DFT results

formula; theory; remark; result
an O vacancy in amorphous Ga-Zn oxide (Ga:Zn = 1:2); r2SCAN meta-GGA; "a learned potential made the glass; not checked against measurements; the RPA puts such levels lower in energy"; "standard deviation of the ε(+2/0) transition level across defect sites 0.24 eV; transition energy E(+2/0), standard deviation over sites, after any downhill jump in each charge state 0.22 eV; σ[ε(+2/0)] over sites, both charges kept on one site 0.22 eV"
interstitial H in a non-crystalline In-Ga-Zn mixed oxide (In:Ga:Zn = 2:3:1 by moles of metal); HSE06 hybrid DFT; "a learned potential made the glass; not checked against measurements; the RPA puts such levels lower in energy; some of its traps are shallow in r2SCAN, and may ionise in a larger cell"; "standard deviation of the ε(+1/-1) transition level across defect sites 0.28 eV; transition energy E(+1/-1), standard deviation over sites, after any downhill jump in each charge state 0.26 eV"
O-site F dopant in amorphous InGaZnO (In/Ga/Zn = 1/4/1); HSE06 (relaxed in HSE06); "a learned potential made the glass; not checked against measurements; some of its traps are shallow in r2SCAN, and may ionise in a larger cell"; standard deviation of the ε(+1/-1) transition level across defect sites 0.22 eV
amorphous InGaZnO₄ (quenching rate = 270 K/ps) with one O atom replaced by F; DD-PBE0; "a learned potential made the glass; not checked against measurements; some of its traps are shallow in r2SCAN, and may ionise in a larger cell"; standard deviation of the ε(+1/-1) transition level across defect sites 0.26 eV
F on O's site in amorphous In-Ga-Zn oxide (In:Ga:Zn = 10:1:1); HISS; "a learned potential made the glass; not checked against measurements; some sites trap no further electrons; some of its traps are shallow in r2SCAN, and may ionise in a larger cell"; standard deviation of the ε(+1/-1) transition level across defect sites 0.43 eV
O-site N dopant in amorphous InGaZnO (In/Ga/Zn = 3/1/2); HSE06 hybrid DFT; "a learned potential made the glass; not checked against measurements, and a related check on crystals missed"; "standard deviation of the ε(+1/-1) transition level across defect sites 0.23 eV; standard deviation over sites of the (+1/-1) transition level above the valence band maximum 0.26 eV"
interstitial H in amorphous Ga2O3; HISS; "a learned potential made the glass; not checked against measurements"; "standard deviation of the ε(+1/-1) transition level across defect sites 0.21 eV; transition energy E(+1/-1), standard deviation over sites, after any downhill jump in each charge state 0.19 eV; RMS deviation of the transition level E(+1/-1) from its site average (only the hydride considered at q = -1) 0.23 eV"
O at an interstitial site in a-In₂O₃; HISS; "a learned potential made the glass; not checked against measurements, and a related check on crystals missed"; "standard deviation of the ε(0/-2) transition level across defect sites 0.34 eV; standard deviation over sites of the (0/-2) transition level above the valence band maximum 0.38 eV"